Calculated properties

Compound	Case	Functional	Remark	Result
bond-breaking step (CH3)3CNH2* → CH3C(CH2)(CH3)NH2* + hydrogen adatom on molybdenum (110) with a preadsorbed C6H6 density of 1.7 nm⁻²	in-plane cell area 1.75 nm²	rev-vdW-DF2	this method missed its lab check on clean surfaces' barriers; any barrier to entering the layer is left out	saddle-point energy with respect to the gaseous reactant -0.55 eV
surface AlH(CH3)2 splitting into AlH(CH3) and CH3, all adsorbed, on Al/Ni-terminated NiAl(110) precovered with 7.5 CH3 per nm²	in-plane cell area 0.94 nm²	optB88-vdW//rev-vdW-DF2	the same calculation in rev-vdW-DF2 missed its lab check on clean surfaces' barriers; the barrier may be far too high, as the path may not begin at the reactant's lowest pose; counts from the reactant's rearranged layer; the top may be too high, as its layer is in a higher form than the reactant's	saddle-point energy with respect to the gaseous reactant -0.30 eV; change in transition-state energy from the clean surface, with both energies relative to the gas 0.99 eV
reaction HI* → H* + I* on Si-terminated Mo3Si(110) precovered with 6.7 I per nm²	in-plane cell area 1.35 nm²	RPBE//rev-vdW-DF2	any barrier to entering the layer is left out	saddle-point energy with respect to the gaseous reactant 0.95 eV
reaction Ru(Me-amd)2(CO)2* → Ru(CH3NC(CH3)NCH2)(Me-amd)(CO)2* + H* on Ru(0001) precovered with 5.0 O per nm²	1.59 nm² cell, Me-amd: N,N'-dimethylacetamidinate	RPBE//rev-vdW-DF2	-	saddle-point energy with respect to the gaseous reactant 0.94 eV; change in transition-state energy from the clean surface, with both energies relative to the gas 1.26 eV
SiH4(a) → SiH3(a) + H(a) on Ir(211) precovered with 1.6 hexafluoroacetylacetonato ligands/nm²	1.82 nm² cell, hfac: hexafluoroacetylacetonate	r²SCAN+rVV10//rev-vdW-DF2	the same calculation in rev-vdW-DF2 missed its lab check on clean surfaces' barriers; the saddle is mainly another motion than the bond's breaking; a reactant or product has no intact minimum	saddle-point energy with respect to the gaseous reactant -0.19 eV
HCOOH* → HCOO* + H* step on rhodium(111) carrying 2.5 preadsorbed N,N'-dimethylacetamidinate (Me-amd) ligands per nm²	1.57 nm² cell, Me-amd: N,N'-dimethylacetamidinate	RPBE//rev-vdW-DF2	any barrier to entering the layer is left out	saddle-point energy with respect to the gaseous reactant 0.58 eV
SiHCl3* dissociation to SiHCl2* + Cl* on the (112) face of Si-terminated tetragonal MoSi2 carrying 8.1 CO per nm²	in-plane cell area 1.24 nm²	RPBE//rev-vdW-DF2	the layer has a lower arrangement that the search missed; the barrier may be too high, as the path starts above the reactants' lowest state; the surface itself rearranges; counts from the reactant's rearranged layer; the top may be too high, as its layer is in a higher form than the reactant's; may include a further rebuilding of the surface; a lower path, on which other bonds change too, may exist	saddle-point energy with respect to the gaseous reactant 1.48 eV
the reaction SiClF3* → SiF3* + Cl* on Si-terminated tetragonal WSi2(112) precovered with 9.6 F per nm²	1.24 nm² cell	optB88-vdW//rev-vdW-DF2	the same calculation in rev-vdW-DF2 missed its lab check on clean surfaces' barriers; the barrier may be too high, as the path starts above the reactants' lowest state; the surface itself rearranges; the layer rearranges into a higher form than its reference, and a lower one may exist; may include a further rebuilding of the surface	saddle-point energy with respect to the gaseous reactant 1.68 eV; change in transition-state energy from the clean surface, with both energies relative to the gas 1.54 eV
the reaction SiHCl3* → SiCl3* + H* on Ni/Si-terminated NiSi(111) precovered with 1.9 acac per nm²	1.54 nm² cell, acac: acetylacetonate	RPBE//rev-vdW-DF2	-	saddle-point energy with respect to the gaseous reactant 1.23 eV
reaction NiCp(NO)* → Ni(cyclo[CCHCHCHCH])(NO)* + H* on Ni-terminated δ-Ni2Si(100) (axes b < a < c) precovered with 13.4 Si per nm²	in-plane cell area 1.05 nm²	RPBE//rev-vdW-DF2	the surface itself rearranges	saddle-point energy with respect to the gaseous reactant 0.66 eV
SiH3CH3* → SiH2CH3* + H* on Co/Si-terminated CoSi(100) with 6.8 preadsorbed CH3 per nm²	in-plane cell area 1.17 nm²	optB88-vdW//rev-vdW-DF2	the same calculation in rev-vdW-DF2 missed its lab check on clean surfaces' barriers; the layer rearranges into a higher form than its reference, and a lower one may exist; any barrier to entering the layer is left out	saddle-point energy with respect to the gaseous reactant -0.23 eV
reaction Ru(C6H6)(chd)* → Ru(cyclo[CCHCHCHCHCH])(chd)* + H* on Al-terminated RuAl(100) precovered with 22.3 Ru per nm²	1.61 nm² cell, chd: 1,3-cyclohexadiene	optB88-vdW//rev-vdW-DF2	the same calculation in rev-vdW-DF2 missed its lab check on clean surfaces' barriers; the barrier may be far too high, as the path may not begin at the reactant's lowest pose; the program warned about an electronic state; the search may have missed a lower arrangement of the layer; a lower path, on which other bonds change too, may exist; the barrier may be too low, as DFT didn't follow the whole path	saddle-point energy with respect to the gaseous reactant -5.11 eV
the reaction SiH3N(C(CH3)(NCH(CH3)2))(CH(CH3)2)* → iPr-amd* + SiH3* on Cu(111)	iPr-amd: N,N'-diisopropylacetamidinate	optB88-vdW//rev-vdW-DF2	the same calculation in rev-vdW-DF2 missed its lab check	saddle-point energy with respect to the gaseous reactant -0.39 eV
Cu(dmap)2* to Cu(CH3N(CH3)CH2C(CH3)O)(dmap)* + H* step on Al-terminated θ-CuAl2(001) at a CH3CH(CH2)CH3 precoverage of 2.7 per nm²	1.83 nm² cell, dmap: 1-dimethylamino-2-propoxide	rev-vdW-DF2	this method missed its lab check on clean surfaces' barriers; the surface itself rearranges; the search may have missed a lower arrangement of the layer; any barrier to entering the layer is left out	saddle-point energy with respect to the gaseous reactant -2.76 eV
elementary step *SiH2Cl2 → *SiHCl2 + *H on Si-terminated C54-TiSi2(111) in the presence of 4.4 preadsorbed CH3CH(CH3)O per nm²	in-plane cell area 1.36 nm²	rev-vdW-DF2	this method missed its lab check on clean surfaces' barriers; the layer has a lower arrangement that the search missed; the surface itself rearranges; counts from the reactant's rearranged layer; the top may be too high, as its layer is in a higher form than the reactant's; the search may have missed a lower arrangement of the layer; getting through the layer probably has a higher barrier	saddle-point energy with respect to the gaseous reactant 0.89 eV
reaction AlH3(N(CH3)3)* → AlH2(N(CH3)3)* + H* on Al/Ir-terminated IrAl(110) precovered with 3.9 Al per nm²	in-plane cell area 1.02 nm²	RPBE//rev-vdW-DF2	the barrier may be far too high, as the path may not begin at the reactant's lowest pose; the saddle has no imaginary mode on a rigid slab; an earlier saddle may be higher	saddle-point energy with respect to the gaseous reactant -1.09 eV; change in transition-state energy from the clean surface, with both energies relative to the gas 1.51 eV